Simulation summary

BiIn6Mg [C2/m] was studied in r2SCAN, where its ⟨V_Bader⟩(Mg) equals 7.8 Å³, its ⟨V_Bader⟩(In) equals 30.6 Å³ and its ⟨V_Bader⟩(Bi) equals 38.1 Å³. ordered Hf1.5Zr0.5Si [Fmm2] was studied in r2SCAN, where its ⟨V_Bader⟩(Hf) equals 18.1 Å³, its ⟨V_Bader⟩(Zr) equals 16.5 Å³ and its ⟨V_Bader⟩(Si) equals 20.8 Å³. Within r2SCAN+rVV10, Zr6FeLaCsCl18 [P-31c] is found to have a ⟨V_Bader⟩(Cs) of 41.7 Å³, a ⟨V_Bader⟩(La) of 21.3 Å³, a ⟨V_Bader⟩(Fe) of 20.7 Å³, a ⟨V_Bader⟩(Zr) of 13.2 Å³ and a ⟨V_Bader⟩(Cl) of 30.7 Å³. lanthanum hafnium oxide [P2_1] was studied in r2SCAN, where its ⟨V_Bader⟩(La) equals 18.5 Å³, its ⟨V_Bader⟩(Hf) equals 10.1 Å³ and its ⟨V_Bader⟩(O) equals 14.2 Å³. Within r2SCAN+U, SrCoTaO5 [C2/c] is found to have a ⟨V_Bader⟩(Sr) of 16.9 Å³, a ⟨V_Bader⟩(Co) of 9.9 Å³, a ⟨V_Bader⟩(Ta) of 8.9 Å³ and a ⟨V_Bader⟩(O) of 14.6 Å³. CaUMo4O16 [P2/c] was studied in r2SCAN, where its ⟨V_Bader⟩(Ca) equals 11.6 Å³, its ⟨V_Bader⟩(U) equals 14.2 Å³, its ⟨V_Bader⟩(Mo) equals 9.3 Å³ and its ⟨V_Bader⟩(O) equals 15.3 Å³. Within r2SCAN, Ca2Rh4GeSb3 [P-4m2] is found to have a ⟨V_Bader⟩(Ca) of 14.1 Å³, a ⟨V_Bader⟩(Rh) of 21.8 Å³, a ⟨V_Bader⟩(Ge) of 18.1 Å³ and a ⟨V_Bader⟩(Sb) of 23.3 Å³. Ca2MgSi2O7 [P21/c] was studied in r2SCAN, where its ⟨V_Bader⟩(Ca) equals 12.2 Å³, its ⟨V_Bader⟩(Mg) equals 4.9 Å³, its ⟨V_Bader⟩(Si) equals 2.8 Å³ and its ⟨V_Bader⟩(O) equals 16.1 Å³. ZnPd2Sc3 [P4/mmm] was studied in r2SCAN, where its ⟨V_Bader⟩(Sc) equals 11.3 Å³, its ⟨V_Bader⟩(Pd) equals 25.4 Å³ and its ⟨V_Bader⟩(Zn) equals 23.4 Å³. Within r2SCAN+U, strontium molybdenum trioxide [P2_1/m] is found to have a ⟨V_Bader⟩(Sr) of 15.9 Å³, a ⟨V_Bader⟩(Mo) of 10.2 Å³ and a ⟨V_Bader⟩(O) of 12.7 Å³. Within r2SCAN, YHfAs2 [R-3m] is found to have a ⟨V_Bader⟩(Y) of 15.3 Å³, a ⟨V_Bader⟩(Hf) of 14.5 Å³ and a ⟨V_Bader⟩(As) of 28.8 Å³. Cs3Ge9N2H6 [P2_1/c] was studied in r2SCAN, where its ⟨V_Bader⟩(Cs) equals 42.3 Å³, its ⟨V_Bader⟩(Ge) equals 31.8 Å³, its ⟨V_Bader⟩(N) equals 20.9 Å³ and its ⟨V_Bader⟩(H) equals 4.5 Å³.